Calculated properties

Sc2HfPd [P4/mmm]
functional: r2SCAN meta-GGA
net moment: 0.00 μB per atom

CsNaN4 [I41/amd]
functional: r2SCAN meta-GGA
interband ε2 (3 eV): 0.04
interband ε2 (5 eV): 0.21

TiHSeCl [R3m]
functional: r2SCAN+rVV10 shifted to the HSE06 gap
refractive index at 589 nm (across c): 3.82
refractive index at 589 nm (along c): 2.91

LiTl2CrCl6 [P-3m1]
functional: r2SCAN+U+rVV10
hole mass (in the ab plane): 2.4 m_e
hole mass (along c): 11 m_e

FrCuCrTe3 [P21/m]
functional: r2SCAN+rVV10
volume: 31.4 Å³ per atom

LaBi2O4Te [P4/mmm]
functional: r2SCAN meta-GGA
nearest neighbours (Bi–O): 2.24 Å
nearest neighbours (La–O): 2.49 Å
nearest neighbours (Bi–Te): 3.79 Å

Mg6In5Al [Immm]
functional: r2SCAN meta-GGA
remark: metallic, and in good metals electrons carry most of the heat
bulk over shear modulus: 2.23
longitudinal sound speed: 4.10 km/s
transverse sound speed: 2.17 km/s
mean sound speed: 2.43 km/s
Debye temperature: 258 K
minimum lattice thermal conductivity: 0.60 W/(m K)

Cs3RbMg2Cl8 [P-3m1]
functional: HSE06 hybrid DFT
computed band gap: 6.30 eV

Ba6Bi2Al12O27 [R3]
functional: r2SCAN shifted to the HSE06 gap
refractive index at 589 nm (across c): 1.78
refractive index at 589 nm (along c): 1.80

Sc4InGeC2 [P-6m2]
functional: r2SCAN meta-GGA
interband ε2 (0.5 eV): 9.1
interband ε2 (0.75 eV): 9.9
interband ε2 (1 eV): 17
interband ε2 (1.25 eV): 17
interband ε2 (1.5 eV): 20
interband ε2 (2 eV): 13

Sc2RuIn2 [I4/mmm]
functional: r2SCAN meta-GGA
quadrupole coupling size (Ru): 97.2 MHz
highest NQR line (Ru): 29.2 MHz
field gradient Vzz (In): 0.56 ×10²¹ V/m²
field gradient's asymmetry (In): 0.00
quadrupole coupling size (In): 10.5 MHz
highest NQR line (In): 1.76 MHz

Y3Rh2AuZn3 [P-62m]
functional: r2SCAN meta-GGA
wavelength (dip in reflectance): 530 nm
reflectance (dip in reflectance): 51 %

Mg5Sn2 [Cmcm]
functional: r2SCAN meta-GGA
computed band gap with spin-orbit coupling: 0.00 eV

TiMo [Amm2]
functional: r2SCAN meta-GGA
colour CIELAB (L*): 80
colour CIELAB (a*): 1
colour CIELAB (b*): 2
colour CIELAB (C*): 3

Ra2CuO3 [Immm]
functional: r2SCAN meta-GGA
energy above hull: 0.0 meV/atom
cohesive energy: 4.58 eV/atom
density: 8.46 g/cm³
formation energy with spin-orbit coupling: -2.028 eV/atom

Sr2Pd3GaSi4 [P-4m2]
functional: r2SCAN meta-GGA
electrons per atom (filled shells, Si 3p): 3.0
band centre from the Fermi level (filled shells, Si 3p): -3.14 eV